Calculated properties

With HSE06 ΔSCF on r2SCAN+rVV10 geometries, we obtain for an S atom (in SH; bonded to H, and to Hf of the surface; accepting an H bond from O) of reacted H2S (split into SH (on Hf) and H (on O)) on clean amorphous HfO2 surface (0.84 nm⁻² coverage) (remark: its lab check passed, but had no case like this; one small patch, and a learned potential made the glass; other products may be lower) a core-level S 2p3/2 binding energy (from the vacuum level of the adsorbate-free surface, calibrated to one measured line) of 166.93 eV.